DFT results

Q: What does MACE-MPA-0 (machine-learned potential) give for a neutral Cu-on-In antisite defect in cubic AlIn<sub>4</sub>CuO<sub>8</sub> (space group F-43m) (28-atom host supercell, chemical potentials taken from the elemental phases)?
A: The defect formation energy is 1.50 eV.

Task: estimate the PBEsol result for a neutral vacant S site (next to 6 Zr) in hexagonal ZrHfCS (space group P-6m2) (32-atom host supercell, chemical potentials taken from the elemental phases).
Answer: defect formation energy 4.33 eV

Task: estimate the r2SCAN result for a neutral vacant Sc site in tetragonal ZnNi<sub>2</sub>Sc (space group P4/mmm) (32-atom host supercell, chemical potentials taken from the elemental phases).
Answer: defect formation energy 3.38 eV

Q: What does HSE06 give for a neutral Ti-on-Hf antisite defect in tetragonal Ti<sub>5</sub>HfN<sub>6</sub> (space group P4/mmm) (48-atom host supercell, chemical potentials taken from the elemental phases) (remark: doubtful: it includes the strain energy of another functional's geometry)?
A: The defect formation energy is -0.21 eV.

Q: What does r2SCAN give for a neutral vacant Ga site in orthorhombic GaAu<sub>2</sub>Sr<sub>5</sub> (space group Fmmm) (32-atom host supercell, chemical potentials taken from the elemental phases)?
A: The defect formation energy is 1.37 eV.

Task: estimate the vdW-DF3-opt2 result for a neutral vacant Al site (site 3 of 3) in trigonal Al<sub>3</sub>Ga<sub>2</sub>InP<sub>6</sub> (space group P3m1) (48-atom host supercell, chemical potentials taken from the elemental phases).
Answer: defect formation energy 4.46 eV

Q: What does HSE06 give for a neutral Ta-on-Pd antisite (site 4 of 4) in Y2TaPd9 (space group P4/mmm) (24-atom cell, from the pure elements) (remark: doubtful: it includes the strain energy of another functional's geometry)?
A: The defect formation energy is 2.70 eV.

Task: estimate the optB88-vdW result for a neutral Bi-on-Se antisite (next to 6 Sb) in BiSb5Se3Te6 (space group P3m1) (45-atom cell, from the pure elements) (remark: doubtful: it includes the strain energy of another functional's geometry).
Answer: defect formation energy 1.73 eV

Task: estimate the HSE06 result for a neutral H interstitial in In3Al2NP4 (space group Cm) (30-atom cell, from the pure elements) (remark: doubtful: it includes the strain energy of another functional's geometry).
Answer: defect formation energy 0.30 eV

Q: What does r2SCAN give for a neutral vacant O site (site 1 of 3) in monoclinic IrSr<sub>3</sub>O<sub>6</sub> (space group P2<sub>1</sub>/c) (40-atom host supercell, chemical potentials taken from the elemental phases) (remark: not the ground state)?
A: The defect formation energy is 3.12 eV.

Task: estimate the r2SCAN result for a neutral vacant Al site (site 1 of 4) in triclinic Al<sub>4</sub>In<sub>2</sub>N<sub>3</sub>P<sub>3</sub> (space group P1) (24-atom host supercell, chemical potentials taken from the elemental phases).
Answer: defect formation energy 1.22 eV

Task: estimate the PET-OMAD-S (machine-learned potential) result for a neutral vacant Zn site (4-fold site) in tetragonal GaZn<sub>3</sub>Au<sub>4</sub>Sr<sub>2</sub> (space group P-4m2) (30-atom host supercell, chemical potentials taken from the elemental phases).
Answer: defect formation energy 0.74 eV

Q: What does r2SCAN give for a neutral Ru vacancy in a sheet of RuS (36-atom cell, Ru-rich)?
A: The defect formation energy is 0.79 eV.

Q: What does r2SCAN give for a neutral Zn vacancy (site 3 of 3) in Mg3CdZn3O7 (space group R3m) (42-atom cell, from the pure elements)?
A: The defect formation energy is 6.10 eV.

Q: What does r²SCAN+rVV10 give for a neutral F self-interstitial in cubic VF<sub>3</sub> (space group Pm-3m) (32-atom host supercell, F-rich regime) (remark: doubtful: the cell isn't fully relaxed)?
A: The defect formation energy is -0.31 eV.

Task: estimate the r2SCAN result for a neutral vacant Nb site in monoclinic Nb<sub>2</sub>Zr<sub>3</sub>Hf<sub>3</sub>N<sub>8</sub> (space group C2/m) (48-atom host supercell, chemical potentials taken from the elemental phases).
Answer: defect formation energy 0.47 eV

Task: estimate the HSE06 result for a neutral vacant Sc site in hexagonal Ga<sub>5</sub>PtSc<sub>3</sub> (space group P-62m) (27-atom host supercell, chemical potentials taken from the elemental phases) (remark: doubtful: it includes the strain energy of another functional's geometry).
Answer: defect formation energy 3.53 eV

Q: What does r2SCAN give for a neutral Si self-interstitial in monoclinic Ga<sub>4</sub>Ba<sub>3</sub>Si<sub>2</sub> (space group C2/m) (27-atom host supercell, chemical potentials taken from the elemental phases)?
A: The defect formation energy is 1.38 eV.

Task: estimate the r²SCAN+SOC result for a neutral Si vacancy (site 2 of 3) in Ru6ZnSi5 (space group C2/m) (24-atom cell, from the pure elements) (remark: doubtful: it includes the strain energy of another functional's geometry).
Answer: defect formation energy 2.77 eV

Q: What does PBEsol give for a neutral S vacancy (site 5 of 6) in Cd4Zn3S6Se (space group R3m) (42-atom cell, from the pure elements)?
A: The defect formation energy is 3.79 eV.

Q: What does PET-OMat-S (machine-learned potential) give for a neutral vacant Zn site (site 3 of 3) in monoclinic ZnMgSe<sub>2</sub> (space group Cm) (24-atom host supercell, chemical potentials taken from the elemental phases)?
A: The defect formation energy is 3.47 eV.

Task: estimate the PBEsol result for a neutral H interstitial in Zr2Ta2WC5 (space group C2/m) (30-atom cell, from the pure elements) (remark: doubtful: it relaxed to a cell whose proportions differ from the given one's by over 8%).
Answer: defect formation energy 1.40 eV

Task: estimate the PBEsol result for a neutral vacant Y site in trigonal ZnIr<sub>2</sub>Y<sub>3</sub>Mg<sub>3</sub> (space group P31m) (27-atom host supercell, chemical potentials taken from the elemental phases).
Answer: defect formation energy 1.65 eV

Q: What does LDA give for a neutral vacant Ti site (site 4 of 5) in orthorhombic Sn<sub>3</sub>InTi<sub>12</sub> (space group Pmmm) (32-atom host supercell, chemical potentials taken from the elemental phases) (remark: doubtful: it includes the strain energy of another functional's geometry)?
A: The defect formation energy is 2.09 eV.

Q: What does LDA give for a neutral O self-interstitial in cubic SnCd<sub>6</sub>O<sub>8</sub> (space group Fm-3m) (30-atom host supercell, chemical potentials taken from the elemental phases) (remark: doubtful: it includes the strain energy of another functional's geometry)?
A: The defect formation energy is 0.89 eV.

Task: estimate the PBEsol result for a neutral vacant Co site in orthorhombic Ni<sub>7</sub>Co<sub>2</sub>Fe<sub>3</sub> (space group Amm2) (24-atom host supercell, chemical potentials taken from the elemental phases).
Answer: defect formation energy 1.88 eV

Task: estimate the r2SCAN result for a neutral vacant Ga site (4-fold site) in orthorhombic BiGa<sub>3</sub>Pt<sub>4</sub>Sr<sub>2</sub> (space group C222) (30-atom host supercell, chemical potentials taken from the elemental phases).
Answer: defect formation energy 0.66 eV

Task: estimate the HSE06 result for neutral O at an interstitial site in orthorhombic AgAu<sub>5</sub> (space group Amm2) (36-atom host supercell, Ag-rich regime) (remark: doubtful: it includes the strain energy of another functional's geometry).
Answer: defect formation energy 1.76 eV

Q: What does HSE06 give for a neutral Al vacancy (site 2 of 4) in GaAl2N2P (space group P1) (24-atom cell, from the pure elements) (remark: doubtful: it includes the strain energy of another functional's geometry)?
A: The defect formation energy is 4.14 eV.

Q: What does r2SCAN give for a neutral Te-on-Ge antisite defect (next to 1 Se and 5 Te) in monoclinic Sn<sub>2</sub>Ge<sub>4</sub>SeTe<sub>5</sub> (space group Pm) (48-atom host supercell, chemical potentials taken from the elemental phases)?
A: The defect formation energy is 1.17 eV.

Q: What does vdW-DF give for a neutral As-on-Ga antisite (site 2 of 7) in Ga7As5Sb2 (space group Cm) (42-atom cell, from the pure elements) (remark: doubtful: it includes the strain energy of another functional's geometry)?
A: The defect formation energy is 2.29 eV.

Task: estimate the BLYP result for neutral N at an interstitial site in orthorhombic AlPd<sub>5</sub>Pt<sub>2</sub> (space group Pbam) (32-atom host supercell, chemical potentials taken from the elemental phases) (remark: doubtful: it includes the strain energy of another functional's geometry).
Answer: defect formation energy 2.49 eV